DFT results

| compound | space group | functional | result |
|---|---|---|---|
| tetragonal Zr₅Ni | P4/mmm | DFT (r2SCAN) | per-atom electron population of the occupied Zr(4d) states 3.1; occupied Zr 4d band center relative to the Fermi level -1.55 eV; per-atom electron population of the occupied Ni(3d) states 8.8; occupied Ni 3d band center relative to the Fermi level -2.21 eV |
| monoclinic MnSO₄·H₂O | C2/c | r2SCAN+U | per-atom electron population of the occupied O(2p) states 5.0; occupied O 2p band center relative to the valence band maximum -4.49 eV |
| monoclinic MgSiS₃ | P2₁/m | r2SCAN+rVV10 | per-atom electron population of the occupied Si(3p) states 2.2; per-atom electron population of the occupied S(3p) states 4.9; occupied S 3p band center relative to the valence band maximum -2.39 eV |
| K3NpO4(O2) | P21/c | DFT (r2SCAN) | per-atom electron population of the occupied O(2p) states 4.5; occupied O 2p band center relative to the valence band maximum -2.89 eV |
| tetragonal Cs₂TcCl₅F | I4mm | r2SCAN+rVV10 | per-atom electron population of the occupied Cs(5p) states 6.0; occupied Cs 5p band center relative to the valence band maximum -6.35 eV; per-atom electron population of the occupied Tc(4d) states 5.0; occupied Tc 4d band center relative to the valence band maximum -2.78 eV; per-atom electron population of the occupied Cl(3p) states 5.5; occupied Cl 3p band center relative to the valence band maximum -2.01 eV |
| ReTc2Se4 | P1 | DFT (r2SCAN) | per-atom electron population of the occupied Re(5d) states 5.6; occupied Re 5d band center relative to the Fermi level -4.25 eV; per-atom electron population of the occupied Tc(4d) states 5.9; occupied Tc 4d band center relative to the Fermi level -3.85 eV; per-atom electron population of the occupied Se(4p) states 4.3; occupied Se 4p band center relative to the Fermi level -4.48 eV |
| Y2CoNi3As4 | P-4m2 | DFT (r2SCAN) | per-atom electron population of the occupied As(4s) states 1.6; occupied As 4s band center relative to the Fermi level -12.16 eV; per-atom electron population of the occupied As(4p) states 3.8; occupied As 4p band center relative to the Fermi level -4.66 eV |
| CeHfFe2H6 | R-3m | DFT (r2SCAN) | per-atom electron population of the occupied Ce(5d) states 2.0; occupied Ce 5d band center relative to the valence band maximum -3.86 eV; per-atom electron population of the occupied Ce(4f) states 1.2; occupied Ce 4f band center relative to the valence band maximum -0.29 eV; per-atom electron population of the occupied Hf(5d) states 3.1; occupied Hf 5d band center relative to the valence band maximum -2.97 eV |